When Rh in solid solution in RuAl (Pm-3m) (chemical potentials bounded by the elemental phases or spontaneous vacancy formation, competing compounds not considered) is calculated with r2SCAN meta-GGA (remark: this method missed its lab check), the equilibrium activation energy of diffusion by Ru vacancies, from its most stable site (Ru-rich) is 3.90 eV and the equilibrium activation energy of diffusion by Ru vacancies, from its most stable site (Al-rich) is 2.48 eV.

When O-site F complexed with a vacant Ti site (F_O–Va_Ti) in rutile TiO2 (charge -3, atom: O with 2 Ti at 1.81 to 1.82 Å, 2.0 Å from the defect) is calculated with r2SCAN meta-GGA, the Bader charge of O (ground state) is -0.99 e and the change in the Bader charge of O (from the perfect crystal) is 0.18 e.

When a V_N–Cl complex near the Si3N4/polar Al0.25Ga0.75N interface (within amorphous Si3N4, 1.2 Å from interface 1 (Al0.25Ga0.75N (0001), metal face, against Si3N4)) is calculated with r2SCAN meta-GGA (remark: one site in one model; a metastable level in HSE06; the same calculation in HSE06 missed its lab check), the transition level above valence band of Al0.25Ga0.75N (+2/+1) is 2.88 eV.

When the reaction CH3OH* → CH3* + OH* on Ru(10-15) precovered with 2.4 Me-amd per nm² (1.69 nm² cell, Me-amd: N,N'-dimethylacetamidinate) is calculated with rev-vdW-DF2 (remark: this method missed its lab check on clean surfaces' barriers; the clean surface was searched harder than the layer; the clean surface's cell may differ in width), the energy of the transition state less that on the clean surface, both relative to the gas is 0.61 eV.

When hydrogen trapped by the nitrogen vacancy in Nb4N3 (I4/mmm) (lowest-energy N site, H coordinated by 6 Nb, vacancy formation energy included, H referenced to H2 gas and N to the pure element) is calculated with r²SCAN+rVV10 on rescaled r²SCAN geometries (remark: not checked against measurements; a site further from the vacancy may bind it more), the solution energy (without zero-point energy) is 2.09 eV and the solution energy (with zero-point energy from r2SCAN) is 2.13 eV.

We ran RPBE ΔSCF on r²SCAN+rVV10 geometries on a C atom (in C2H5Zn; bonded to 2 H, C and Zn) of the adsorbed product of the step N-H* + ZnEt2 → N-ZnEt* + C2H6 on (111)-oriented TiN with one NH on every N site of the next growth layer (areal coverage of 1.08 per square nanometer) (remark: not checked against measurements; an idealized termination; the product may have lower forms; the hole is probably overscreened in this small cell) and found that its core-level C 1s binding-energy shift (relative to C bonded to 2 H, C and Zn in gaseous ZnEt2, after adding the adsorbate-free surface's work function) is -2.40 eV.

When a cubic-derived (Fm-3m) ZrO2 (111) film with 5 layers of metal ions and vacuum on both sides (after adsorption of 2 H2O per 45 Å² on each of the two surfaces) is calculated with r²SCAN+rVV10 (remark: not checked against measurements; the film left that phase as it relaxed, and what it became depends on the search), the change from the bulk in the spacing between cation layers 1 and 2 (counted from the surface, mean of both faces) is 6.2 % and the change from the bulk in the spacing between cation layers 2 and 3 (counted from the surface, mean of both faces) is 3.9 %.

When a freestanding Hf0.5Zr0.5O2 membrane with (001) faces and 6 cation layers, derived from the antipolar orthorhombic Pbca polymorph (indexed on a 10.0 × 5.2 × 5.1 Å cell, Hf and Zr in alternate planes, bare, doped with 1 Ge for Hf per 53 Å² cell, dopants in the outermost cation layer) is calculated with one-shot HSE06 on r²SCAN+rVV10 orbitals and geometries (remark: not checked against measurements), the solution energy (taking up rutile GeO2 and giving off monoclinic HfO2) is -0.448 eV per Ge.

When a Cl atom (bonded to Zr, and to Ga of the surface; one of 2 alike) of intact adsorbed ZrCl4 on bare GaAs(110) (coverage 0.74 per nm²) is calculated with r²SCAN ΔSCF on r²SCAN+rVV10 geometries (remark: not checked against measurements), the core-level Cl 2p3/2 binding-energy shift (relative to Cl bonded to Zr in gaseous ZrCl4) is -2.15 eV, the initial-state part of the Cl 2p3/2 shift (relative to Cl bonded to Zr in gaseous ZrCl4) is -0.18 eV and the final-state (screening) part of the Cl 2p3/2 shift (relative to Cl bonded to Zr in gaseous ZrCl4) is -1.97 eV.

We ran rev-vdW-DF2 on the elementary step RhCl(CO)2* → RhCl(CO)* + CO* on the Al/Rh termination of RhAl(110) in the presence of 15.8 preadsorbed Rh atoms/nm² (surface cell area 1.01 nm²) (remark: this method missed its lab check on clean surfaces' barriers; the surface itself rearranges; the clean surface's value is doubtful) and found that its energy of the transition state less that on the clean surface, both relative to the gas is -0.65 eV.

We ran r²SCAN with semicore states on a Zn atom (bonded to 4 O at 1.96 to 2.06 Å) in amorphous In-Zn oxide (In:Zn = 1:5) (defect-free, quenched sample 3) (remark: such values missed their lab check; a learned potential made the glass) and found that its quadrupole coupling C_Q of ⁶⁷Zn is -12.0 MHz.

We ran RPBE//r²SCAN+rVV10 on the reaction Ga(C2H5)* + F* + C2H6(g) → Ga(C2H5)2* + HF(g) at the added Ga atom (originally bonded to 6 F) on GaF3 (01-12) with one GaF3 unit added (2.01 nm² surface cell) (remark: not checked against measurements) and found that its reaction energy of the ligand's uptake is 0.87 eV.

We ran RPBE at r²SCAN's lattice on O-site S complexed with a vacant O site (S_O–Va_O) in wurtzite ZnO (P63mc) (charge 0, Cs symmetry, local vibrational mode: the highest of 3, in a phonon gap) (remark: its lab check passed, but had no case like this) and found that its harmonic wavenumber is 358 cm-1.

We ran TASK on r²SCAN geometries on Ti-doped GaN (P63mc, 6.25% of Ga sites substituted, 2.7×10²¹ cm⁻³) (periodic neutral dopants, r2SCAN lattice of the undoped material, dopant site symmetry m, SOC not included) (remark: the same calculation in HSE06 missed its lab check; another form is close in energy, and other methods may prefer it; dopant states pin the Fermi level, so the carrier count is an estimate) and found that its calculated change in the band gap on doping (between the host-like band edges) is 0.211 eV.

When a bilayer of α-In2Se3-type Ga2Te3 (fourfold side up) on α-In2Se3-type Ga2Te3 (fourfold side down) midway between AbBcA BaCcB and AbBcA CbAaC stacking (stacking written from the bottom layer up, anion sites capitalized) is calculated with DFT-LDA (remark: not checked against measurements; rough, as the gap is nearly or fully closed; a layer's own planes slip at some shifts, so it may keep its form only by symmetry), the interlayer spacing between the facing atomic planes is 3.063 Å.

When interstitial Pd (Pd_i) in zircon-type HfSiO4 (at the energy minimum of the migration path) is calculated with GGA-PBEsol (remark: not checked against measurements), the relaxation volume (charge +2, Fermi level at the valence band top) is 10.9 Å³ and the relaxation volume (charge +2, Fermi level at the conduction band bottom) is 18.2 Å³.

When an O interstitial (O_i) in cubic Y2O3 (spin-polarized, total moment 1 μB at charge state -1 and 0 μB at charge state -2) is calculated with HISS (remark: one charge is never the lowest (negative U); the host also self-traps holes; from an extrapolated curve; such barriers missed their lab check, and real ones can be far lower), the classical capture barrier from the configuration-coordinate curves (hole capture at charge -2) is 0.11 eV.

When Pt(CH3)2(cod) adsorbed on Pt(111) (cod: 1,5-cyclooctadiene) is calculated with optB88-vdW//rev-vdW-DF2 (remark: the same calculation in rev-vdW-DF2 missed its lab check on binding energies), the harmonic free energy of adsorption at 10 Pa (200 °C) is -0.73 eV, the harmonic free energy of adsorption at 10 Pa (300 °C) is -0.43 eV and the harmonic free energy of adsorption at 10 Pa (400 °C) is -0.13 eV.

When an O atom (bonded to 3 Ga at 1.87 to 1.89 Å) in amorphous Ga-Zn-O with Ga:Zn = 5:1 (quenched structure 5, no defects) is calculated with r²SCAN with semicore states (remark: such values missed their lab check; a learned potential made the glass), the quadrupole coupling C_Q of ¹⁷O is 5.87 MHz.

When an In atom (bonded to 6 O; 3.62 Å from the defect) at interstitial H (charge -1; as a hydroxyl; nearest metals In at 2.6 Å, In at 2.7 Å, In at 2.7 Å, In at 2.7 Å and In at 2.9 Å) in amorphous In2O3 (a-In2O3) is calculated with HSE06 on r²SCAN geometries (remark: such values missed their lab check, which had only other elements; a learned potential made the glass; it may ionize in a larger cell; metals trap two of the electrons, and in HSE06 such forms are almost never as stable as charge +1), the quadrupole coupling C_Q of ¹¹⁵In is -336 MHz.

We ran HSE06 at r²SCAN's lattice on Al-site Mg complexed with O-site N (Mg_Al–N_O) in corundum (Al2O3) (charge +3, C1 symmetry, local vibrational mode: the highest of 2) (remark: its lab check passed, but had no case like this) and found that its harmonic wavenumber is 1201 cm-1.

When Ga-site Zn complexed with interstitial H (Zn_Ga–H_i) in 3C-GaP (charge 0, atom: P with 1 H at 1.41 Å and 3 Ga at 2.36 Å, 1.4 Å from the defect) is calculated with PBEsol ΔSCF on r²SCAN geometries (remark: such values missed their lab check, which had only other elements; one k-point can split like atoms by about 0.3 eV), the core-level P 2p binding-energy shift (relative to the perfect crystal) is 0.53 eV.

We ran ωB97M-V/SMD//B3LYP-D4 on the first transition state in the aqueous cleavage of the Ge-Ge bond of Ge(GeH3)(OH)2-GeH3 (a cluster model of germanium) by HF (1 further explicit water, etchant at 1 mol/L, direct path with no adduct; at this point: Ge-F forms, Ge-Ge breaks and H transfer) and found that its Ge-Ge Wiberg bond order (bond to the leaving group) is 0.29, its intrinsic atomic orbital charge on the central Ge is 1.28 e, its intrinsic atomic orbital charge on the leaving Ge is -0.24 e and its Ge-F Wiberg bond order (forming bond) is 0.48.

We ran rev-vdW-DF2 on the band of the bend of OH bonded to Si (the lower in wavenumber of 2 such; 2 modes per cell) at the reacting site after the step O-H* + SiMe3(OEt) → O-SiMe2(OEt)* + CH4 on a-SiO2 (4.1 OH/nm²) (cell area 1.5 nm²) (remark: such values missed their lab check in r2SCAN+rVV10; one small patch, and a learned potential made the glass; the product may have lower forms) and found that its harmonic wavenumber (intensity-weighted mean) is 1063 cm-1.

When Ga-site In complexed with Ga-site Zn (In_Ga–Zn_Ga) in wurtzite GaN (P63mc) (spin-polarized, total moment 1 μB at charge state 0 and 0 μB at charge state -1) is calculated with DD-r²SCAN, the transition level above valence band (0/-1) is 0.63 eV and the transition level below conduction band (0/-1) is 3.06 eV.

When a Zn atom (bonded to 4 O; 3.13 Å from the defect) at interstitial H (charge +1; as a hydroxyl; nearest metals Ga at 2.5 Å, In at 2.6 Å, In at 2.7 Å, Ga at 2.9 Å and Zn at 3.0 Å) in amorphous multicomponent oxide with In, Ga and Zn cations in a mole ratio of 1:1:2 is calculated with LAK on r²SCAN geometries (remark: such values missed their lab check; a learned potential made the glass), the quadrupole coupling C_Q of ⁶⁷Zn is -24.7 MHz.

We ran r²SCAN+rVV10//rev-vdW-DF2 on the reaction Rh(MeCp)(chd)* → Rh(cyclo[C(CH2)CHCHCHCH])(chd)* + H* on Rh(211) (chd: 1,3-cyclohexadiene) (remark: the same calculation in rev-vdW-DF2 missed its lab check; an adsorbate's ring lies on the surface, and has nearly left its metal; the slab's lower magnetic state isn't used) and found that its activation barrier from the adsorbed reactant is 0.43 eV.

When interstitial H near the interface of Al2O3 on In-terminated InP(001) (9.1 Å into the InP from interface 1, the upper cation-terminated (001) face of InP against Al2O3, bonded to 1 P at charge +1, bonded to 1 In at charge -1) is calculated with HISS (remark: one site in one model; one charge is only metastable; the same calculation in HSE06 missed its lab check), the transition level above valence band of InP (+1/0) is 1.83 eV.

When O at an interstitial site in amorphous Ga-Zn oxide (Ga:Zn = 2:1 at. ratio) (at a site where it rests at charge 0 as a peroxide ion, with O bonded to Ga at 1.90 Å, and O bonded to Zn at 2.05 Å, Zn at 2.08 Å, Ga at 2.19 Å, Fermi level at the conduction band minimum, against ½O2) is calculated with r2SCAN meta-GGA (remark: a learned potential made the glass; not checked against measurements, and a related check on crystals missed; one site in one model), the formation energy (charge 0) is 0.63 eV.

When the reaction SiH3Cl* → SiH3* + Cl* on Ru/Si-terminated CsCl-type RuSi(110) precovered with 7.2 Cl per nm² (0.97 nm² cell) is calculated with harmonic transition-state theory on optB88-vdW//rev-vdW-DF2 (remark: the same calculation in rev-vdW-DF2 missed its lab check on clean surfaces' barriers; the layer rearranges into a higher form than its reference, and a lower one may exist; the saddle has no imaginary mode on a rigid slab; the surface itself rearranges), the log10 of the forward rate constant in s⁻¹ (200 °C) is 3.6, the log10 of the forward rate constant in s⁻¹ (300 °C) is 5.2 and the log10 of the forward rate constant in s⁻¹ (400 °C) is 6.3.

We ran HSE06 on r²SCAN geometries on a Ga atom (bonded to 4 O; 3.57 Å from the defect) at an O vacancy holding two H (charge +2; as one H on metal and a hydroxyl; the missing O was bonded to 2 In and 2 Ga; nearest metals Ga at 1.7 Å, In at 2.3 Å, In at 2.4 Å, Ga at 2.6 Å and In at 3.5 Å) in amorphous In-Ga-Zn oxide (In:Ga:Zn = 3:2:1) (remark: such values missed their lab check; a learned potential made the glass) and found that its quadrupole coupling C_Q of ⁷¹Ga is 18.0 MHz.

When cyclo[C(CH3)(SiH3)CHCHCHCH](ads) → MeCp(ads) + SiH3(ads) on ZrSi2(021) with Si termination (c < a < b setting) is calculated with r²SCAN+rVV10//rev-vdW-DF2 (remark: the same calculation in rev-vdW-DF2 missed its lab check), the activation barrier from the adsorbed reactant is 0.63 eV and the energy of the transition state relative to the gas-phase reactant is -0.83 eV.